1. CsNbO3 (cesium metaniobate) in No. 99: r2SCAN+rVV10 magnetization M 0.00 Bohr magnetons per atom
2. LiCuTe in No. 129: r2SCAN magnetization M 0.00 Bohr magnetons per atom
3. La2NiGaO6 in No. 14: r2SCAN+U magnetization M 0.10 Bohr magnetons per atom
4. RbCu4SeS3 in No. 187: r2SCAN magnetization M 0.00 Bohr magnetons per atom
5. Li3ZnGa6 in No. 166: r2SCAN magnetization M 0.00 Bohr magnetons per atom
6. Zr4Ir2N in Fd-3m: r2SCAN magnetization M 0.00 Bohr magnetons per atom
7. K4Au2O in I4/mmm: r2SCAN magnetization M 0.00 Bohr magnetons per atom
8. LaAuO2 in No. 166: r2SCAN magnetization M 0.00 Bohr magnetons per atom
9. TlSnS2 in R-3: r2SCAN magnetization M 0.00 Bohr magnetons per atom
10. La2Ta2O7Br2 in No. 12: HSE06 magnetization M 0.00 Bohr magnetons per atom
11. Ca2BiNbO6 in No. 146: r2SCAN+rVV10 magnetization M 0.00 Bohr magnetons per atom
12. Rh4Sn3Sb6Se3 in No. 146: r2SCAN+rVV10 magnetization M 0.00 Bohr magnetons per atom
13. Na4BeP2 in No. 166: r2SCAN magnetization M 0.00 Bohr magnetons per atom
14. Na4UO5 in No. 87: r2SCAN+rVV10 magnetization M 0.00 Bohr magnetons per atom
15. ZrNi2P2 in No. 139: PBE magnetization M 0.00 Bohr magnetons per atom
16. NaLuPd6O8 in Pm-3: r2SCAN magnetization M 0.00 Bohr magnetons per atom